First-principles data

Within r2SCAN+rVV10, Bi<sub>2</sub>O<sub>6</sub>TiZn [Cm, monoclinic] is found to have a mean Bader basin volume (Bi) of 19.6 Å³, a mean Bader basin volume (Zn) of 9.5 Å³, a mean Bader basin volume (Ti) of 7.3 Å³ and a mean Bader basin volume (O) of 13.2 Å³.

Within DFT (r2SCAN), CaIrP<sub>2</sub>Ru [I-4m2, tetragonal] is found to have a mean Bader basin volume (Ca) of 12.3 Å³, a mean Bader basin volume (Ru) of 16.4 Å³, a mean Bader basin volume (Ir) of 19.0 Å³ and a mean Bader basin volume (P) of 15.9 Å³.

Within DFT (r2SCAN), Hf<sub>3</sub>Y [P6<sub>3</sub>/mmc, hexagonal] is found to have a mean Bader basin volume (Y) of 17.4 Å³ and a mean Bader basin volume (Hf) of 26.8 Å³.

BCl<sub>12</sub>Gd<sub>6</sub> [R-3, rhombohedral] was studied in r2SCAN+rVV10, where its mean Bader basin volume (Gd) equals 17.3 Å³, its mean Bader basin volume (B) equals 23.8 Å³ and its mean Bader basin volume (Cl) equals 31.8 Å³.

Within DFT (r2SCAN), PbZn2(BO3)2 [Pccn] is found to have a mean Bader basin volume (Pb) of 27.4 Å³, a mean Bader basin volume (Zn) of 10.6 Å³, a mean Bader basin volume (B) of 1.6 Å³ and a mean Bader basin volume (O) of 15.8 Å³.

AlLa<sub>6</sub>Pd<sub>2</sub> [Immm, orthorhombic] was studied in DFT (r2SCAN), where its mean Bader basin volume (La) equals 30.0 Å³, its mean Bader basin volume (Pd) equals 29.5 Å³ and its mean Bader basin volume (Al) equals 37.2 Å³.

LaPd<sub>2</sub>Y [P2<sub>1</sub>/m, monoclinic] was studied in DFT (r2SCAN), where its mean Bader basin volume (La) equals 23.3 Å³, its mean Bader basin volume (Y) equals 16.4 Å³ and its mean Bader basin volume (Pd) equals 27.9 Å³.

Au<sub>3</sub>La<sub>2</sub>Sr [P4/mmm, tetragonal] was studied in DFT (r2SCAN), where its mean Bader basin volume (Sr) equals 20.4 Å³, its mean Bader basin volume (La) equals 22.4 Å³ and its mean Bader basin volume (Au) equals 32.9 Å³.

Within r2SCAN+rVV10, Al<sub>2</sub>SSe<sub>2</sub> [C2/m, monoclinic] is found to have a mean Bader basin volume (Al) of 5.7 Å³, a mean Bader basin volume (Se) of 35.9 Å³ and a mean Bader basin volume (S) of 30.3 Å³.

Within DFT (r2SCAN), HfIrRuZn [F-43m, cubic] is found to have a mean Bader basin volume (Hf) of 11.7 Å³, a mean Bader basin volume (Ru) of 17.6 Å³, a mean Bader basin volume (Ir) of 20.7 Å³ and a mean Bader basin volume (Zn) of 11.1 Å³.

Within r2SCAN+rVV10, CaCl<sub>8</sub>Rb<sub>6</sub> [R-3, rhombohedral] is found to have a mean Bader basin volume (Rb) of 27.3 Å³, a mean Bader basin volume (Ca) of 13.1 Å³ and a mean Bader basin volume (Cl) of 35.5 Å³.

Bi<sub>2</sub>La<sub>2</sub>O<sub>12</sub>Ti<sub>3</sub> [Fmm2, orthorhombic] was studied in DFT (r2SCAN), where its mean Bader basin volume (La) equals 17.2 Å³, its mean Bader basin volume (Bi) equals 19.2 Å³, its mean Bader basin volume (Ti) equals 6.8 Å³ and its mean Bader basin volume (O) equals 12.6 Å³.

Within DFT (r2SCAN), TiPdZn [P-3m1] is found to have a mean Bader basin volume (Ti) of 10.0 Å³, a mean Bader basin volume (Pd) of 20.7 Å³ and a mean Bader basin volume (Zn) of 14.5 Å³.

Within r2SCAN+rVV10, Cl<sub>6</sub>CsGeY [P312, trigonal] is found to have a mean Bader basin volume (Cs) of 39.4 Å³, a mean Bader basin volume (Y) of 14.0 Å³, a mean Bader basin volume (Ge) of 16.3 Å³ and a mean Bader basin volume (Cl) of 34.7 Å³.

BaSb<sub>2</sub>Yb<sub>2</sub> [P-3m1, trigonal] was studied in r2SCAN+rVV10, where its mean Bader basin volume (Ba) equals 30.9 Å³, its mean Bader basin volume (Yb) equals 22.0 Å³ and its mean Bader basin volume (Sb) equals 56.7 Å³.

Ac<sub>2</sub>B<sub>10</sub>CaO<sub>19</sub> [C2, monoclinic] was studied in DFT (r2SCAN), where its mean Bader basin volume (Ca) equals 12.4 Å³, its mean Bader basin volume (Ac) equals 20.7 Å³, its mean Bader basin volume (B) equals 1.3 Å³ and its mean Bader basin volume (O) equals 14.2 Å³.

Within DFT (r2SCAN), B<sub>2</sub>La<sub>2</sub>Rh<sub>5</sub>Zn [P4/mbm, tetragonal] is found to have a mean Bader basin volume (La) of 17.6 Å³, a mean Bader basin volume (Rh) of 17.2 Å³, a mean Bader basin volume (Zn) of 14.5 Å³ and a mean Bader basin volume (B) of 8.1 Å³.

Au<sub>6</sub>CaIn [Pm-3, cubic] was studied in DFT (r2SCAN), where its mean Bader basin volume (Ca) equals 11.7 Å³, its mean Bader basin volume (Au) equals 21.4 Å³ and its mean Bader basin volume (In) equals 16.2 Å³.

CaAu9Al2 [I41/amd] was studied in DFT (r2SCAN), where its mean Bader basin volume (Ca) equals 14.6 Å³, its mean Bader basin volume (Au) equals 21.6 Å³ and its mean Bader basin volume (Al) equals 6.8 Å³.

Hf2BSe [R-3m] was studied in DFT (r2SCAN), where its mean Bader basin volume (Hf) equals 13.4 Å³, its mean Bader basin volume (B) equals 16.9 Å³ and its mean Bader basin volume (Se) equals 24.4 Å³.

GeLa [Pnma, orthorhombic] was studied in DFT (r2SCAN), where its mean Bader basin volume (La) equals 25.7 Å³ and its mean Bader basin volume (Ge) equals 28.3 Å³.

Within DFT (r2SCAN), La<sub>6</sub>NSi<sub>2</sub> [P2<sub>1</sub>/c, monoclinic] is found to have a mean Bader basin volume (La) of 29.9 Å³, a mean Bader basin volume (Si) of 35.1 Å³ and a mean Bader basin volume (N) of 15.5 Å³.

Within DFT (r2SCAN), Ba<sub>2</sub>CaCuSr [P4/mmm, tetragonal] is found to have a mean Bader basin volume (Ba) of 42.2 Å³, a mean Bader basin volume (Sr) of 68.3 Å³, a mean Bader basin volume (Ca) of 39.5 Å³ and a mean Bader basin volume (Cu) of 49.6 Å³.

Within DFT (r2SCAN), CaCs<sub>2</sub>F<sub>2</sub>H<sub>2</sub> [I4/mmm, tetragonal] is found to have a mean Bader basin volume (Cs) of 38.3 Å³, a mean Bader basin volume (Ca) of 12.5 Å³, a mean Bader basin volume (H) of 17.8 Å³ and a mean Bader basin volume (F) of 16.1 Å³.

Within DFT (r2SCAN), MgZrZn11 [C2/m] is found to have a mean Bader basin volume (Mg) of 5.4 Å³, a mean Bader basin volume (Zr) of 17.3 Å³ and a mean Bader basin volume (Zn) of 15.8 Å³.

Within DFT (r2SCAN), FHoSe [Pnma, orthorhombic] is found to have a mean Bader basin volume (Ho) of 14.6 Å³, a mean Bader basin volume (Se) of 35.4 Å³ and a mean Bader basin volume (F) of 13.0 Å³.

Within r2SCAN+rVV10, AgCuSe<sub>4</sub>Sn<sub>2</sub> [Fmm2, orthorhombic] is found to have a mean Bader basin volume (Ag) of 22.7 Å³, a mean Bader basin volume (Cu) of 15.4 Å³, a mean Bader basin volume (Sn) of 23.1 Å³ and a mean Bader basin volume (Se) of 29.4 Å³.

Within DFT (r2SCAN), PScTe [Pnma, orthorhombic] is found to have a mean Bader basin volume (Sc) of 11.1 Å³, a mean Bader basin volume (P) of 21.0 Å³ and a mean Bader basin volume (Te) of 31.5 Å³.

Within DFT (r2SCAN), La2Co4Ge3P [P4mm] is found to have a mean Bader basin volume (La) of 20.6 Å³, a mean Bader basin volume (Co) of 13.3 Å³, a mean Bader basin volume (Ge) of 18.3 Å³ and a mean Bader basin volume (P) of 18.4 Å³.

GaHf<sub>4</sub>Sb [P4/mcc, tetragonal] was studied in DFT (r2SCAN), where its mean Bader basin volume (Hf) equals 19.2 Å³, its mean Bader basin volume (Ga) equals 21.6 Å³ and its mean Bader basin volume (Sb) equals 26.1 Å³.

Within r2SCAN+rVV10, C<sub>17</sub>H<sub>12</sub>FNO [P-1, triclinic] is found to have a mean Bader basin volume (C) of 10.3 Å³, a mean Bader basin volume (H) of 6.2 Å³, a mean Bader basin volume (O) of 16.2 Å³, a mean Bader basin volume (N) of 14.3 Å³ and a mean Bader basin volume (F) of 16.3 Å³.

Within DFT (r2SCAN), CoGaRh<sub>2</sub>Sc<sub>4</sub> [R-3m, rhombohedral] is found to have a mean Bader basin volume (Sc) of 10.7 Å³, a mean Bader basin volume (Co) of 19.5 Å³, a mean Bader basin volume (Rh) of 25.8 Å³ and a mean Bader basin volume (Ga) of 21.9 Å³.